DFT results

When the reaction Ga* + 3 F* + 2 CO(g) → Ga vacancy + GaF3(CO)2(g) at a top Ga atom (originally bonded to 5 F) on GaF₃(01-12) surface at its five-coordinated site (lateral cell area of 2.01 nm²) is calculated with HSE06-D3(BJ)//r²SCAN+rVV10 (remark: not checked against measurements), the net reaction energy per atom removed is 3.35 eV. We ran HSE06-D3(BJ)//r²SCAN+rVV10 on the reaction Hf* + 4 F* + 2 Hhfac(g) → Hf vacancy + HfF2(hfac)2(g) + 2 HF(g) at a top Hf atom (originally bonded to 6 F; already out on the surface, 6.3 Å from its lattice site) on fluorinated monoclinic HfO₂(-111) surface at a F coverage of 18.3 nm⁻² (with surface reconstruction, 1.31 nm² surface cell) (remark: r2SCAN+rVV10 missed its lab check on which materials etch; the surface has many rebuilt forms, and lower ones may exist; the surface is metastable, as it has a lower form) and found that its net reaction energy per atom removed is 2.02 eV. We ran RPBE//r²SCAN+rVV10 on the reaction Al* + 3 F* + 3 HI(g) → Al vacancy + AlI3(g) + 3 HF(g) at a top Al atom (originally bonded to 6 F) on α-AlF₃(01-12) at its sixfold-coordinated site (lateral cell area of 1.92 nm²) (remark: r2SCAN+rVV10 missed its lab check on which materials etch) and found that its net reaction energy per atom removed is 4.15 eV.